Computed values

Benzenethiol adsorbed on bare (111) face of copper (A = 0.88 nm², P = 10 Pa) was studied in transition-state theory on rev-vdW-DF2//r2SCAN+rVV10 (remark: this method missed its lab check on desorption), where its log10 θeq of the intact molecule at 250 °C, neglecting reactions equals -5.3. Within transition-state theory on r2SCAN+rVV10, MoO2Cl2 adsorbed on a full inhibitor layer of butanethiol (bound by BuSH + OH* → C4H9S* + H2O; 4.1 per nm²) on a-MoO3 with 4.1 OH/nm² (Mo native oxide model) (A = 1.46 nm², P = 10 Pa) (remark: not checked against measurements; one patch of a glass that a learned potential made; with estimated vibrations) is found to have a log10 θeq of the intact molecule at 400 °C, neglecting reactions of -8.8. Bis(tert-butylimido)bis(dimethylamido)molybdenum adsorbed on a full inhibitor layer of butylphosphonic acid (bound by BuPO3H2 → PC4H10O3* + ½ H2; 5.9 per nm²), less one molecule per cell, on bare (110) face of molybdenum (A = 1.54 nm², P = 10 Pa) was studied in transition-state theory on r2SCAN+rVV10 (remark: not checked against measurements; the reference layer relaxed to a lower form; with estimated vibrations), where its log10 θeq of the intact molecule at 250 °C, neglecting reactions equals -10.2. Within transition-state theory on r2SCAN+rVV10, WF6 adsorbed on a full inhibitor layer of acetic acid (bound by AcOH + NH2* → C2H3O2* + NH3; 4.3 per nm²) on a-Si3N4 with 4.3 NH2/nm² and 4.3 NH/nm² (A = 1.16 nm², P = 10 Pa) (remark: not checked against measurements; one patch of a glass that a learned potential made; the slab has a lower form; with estimated vibrations) is found to have a log10 θeq of the intact molecule at 400 °C, neglecting reactions of -8.7. Within transition-state theory on ωB97M-V//r2SCAN+rVV10, Si2H6 adsorbed on Si0.5Ge0.5(100)-(2×1), with one H on each dimer atom (1.22 nm² cell, gas at 10 Pa) (remark: not checked against measurements; one random arrangement of the alloy) is found to have a log10 θeq of the intact molecule at 250 °C, neglecting reactions of -7.3. Within transition-state theory on r2SCAN+rVV10, H2 adsorbed on a full inhibitor layer of bis(dimethylamino)dimethylsilane (bound by SiMe2(NMe2)2 + H* → SiC4H12N* + C2H7N; 1.8 per nm²) on amorphous Al2O3 surface with an OH density of 7.2 nm⁻² (A = 1.11 nm², P = 10 Pa) (remark: this method missed its lab check on layers' densities and losses; one patch of a glass that a learned potential made; the slab has a lower form) is found to have a log10 θeq of the intact molecule at 250 °C, neglecting reactions of -8.9. TaCl5 adsorbed on methylated amorphous SiO2 with 2.8 × 10¹⁴ Si-CH3/cm² and 1.4 × 10¹⁴ OH/cm² (SiOCH model) (A = 1.45 nm², P = 10 Pa) was studied in transition-state theory on ωB97M-V//r2SCAN+rVV10 (remark: not checked against measurements; one patch of a glass that a learned potential made; the slab may have a lower form), where its log10 θeq of the intact molecule at 250 °C, neglecting reactions equals -4.3. Within transition-state theory on optB88-vdW//r2SCAN+rVV10, HfI4 adsorbed on a full inhibitor layer of (dimethylamino)trimethylsilane (bound by SiMe3(NMe2) + H* → SiC3H9* + C2H7N; 2.5 per nm²), less one molecule per cell, on amorphous HfO2 surface with an OH density of 6.7 nm⁻² (A = 1.19 nm², P = 10 Pa) (remark: not checked against measurements; it binds more strongly between the inhibitors; one patch of a glass that a learned potential made; with estimated vibrations) is found to have a log10 θeq of the intact molecule at 250 °C, neglecting reactions of -3.8. Within transition-state theory on rev-vdW-DF2//r2SCAN+rVV10, bis(2,4-dimethylpentadienyl)ruthenium adsorbed on amorphous WO3 with an OH density of 4.1 nm⁻², as a model of native W oxide (A = 1.46 nm², P = 10 Pa) (remark: not checked against measurements; one patch of a glass that a learned potential made) is found to have a log10 θeq of the intact molecule at 250 °C, neglecting reactions of -5.3. Within transition-state theory on rev-vdW-DF2//r2SCAN+rVV10, tricarbonyl(trimethylenemethane)ruthenium adsorbed on a full inhibitor layer of benzenethiol (bound by PhSH → C6H5S* + ½ H2; 2.8 per nm²), less one molecule per cell, on clean (100) surface of TiN (A = 1.78 nm², P = 10 Pa) (remark: not checked against measurements; its electronic state is in doubt; with estimated vibrations) is found to have a log10 θeq of the intact molecule at 250 °C, neglecting reactions of -6.7. Within transition-state theory on HSE06-D3(BJ)//r2SCAN+rVV10, HfCl4 adsorbed on a full inhibitor layer of butanal (bound by butanal + H* → C4H9O*; 3.0 per nm²), less one molecule per cell, on monoclinic ZrO2(-111), hydroxylated (4.5 bridging OH per nm²) (A = 1.33 nm², P = 10 Pa) (remark: not checked against measurements; with estimated vibrations) is found to have a log10 θeq of the intact molecule at 250 °C, neglecting reactions of 0.0. (diisopropylamino)silane adsorbed on a full inhibitor layer of butanethiol (bound by BuSH → C4H9* + S* + ½ H2; 2.7 per nm²), less one molecule per cell, on bare (110) face of tungsten (A = 1.48 nm², P = 10 Pa) was studied in transition-state theory on optB88-vdW//r2SCAN+rVV10 (remark: not checked against measurements; with estimated vibrations), where its log10 θeq of the intact molecule at 250 °C, neglecting reactions equals 0.0. (2,4-dimethylpentadienyl)(ethylcyclopentadienyl)ruthenium adsorbed on a full inhibitor layer of 3-hexyne (bound by hexyne → C6H9* + ½ H2; 3.2 per nm²) on bare (0001) face of ruthenium (A = 1.57 nm², P = 10 Pa) was studied in transition-state theory on optB88-vdW//r2SCAN+rVV10 (remark: not checked against measurements; with estimated vibrations), where its log10 θeq of the intact molecule at 250 °C, neglecting reactions equals -7.4. MoO2Cl2 adsorbed on a full inhibitor layer of (dimethylamino)trimethylsilane (bound by SiMe3(NMe2) + H* → SiC3H9* + C2H7N; 3.4 per nm²), less one molecule per cell, on Si(100)-(2×1) surface with one OH and one H per dimer and all OH groups aligned on one side of the row (A = 1.18 nm², P = 10 Pa) was studied in transition-state theory on HSE06-D3(BJ)//r2SCAN+rVV10 (remark: not checked against measurements; with estimated vibrations), where its log10 θeq of the intact molecule at 400 °C, neglecting reactions equals -7.1. Within transition-state theory on r2SCAN+rVV10, H2 adsorbed on bare NiAl(110) (0.92 nm² cell, gas at 10 Pa) (remark: not checked against measurements) is found to have a log10 θeq of the intact molecule at 250 °C, neglecting reactions of -9.2.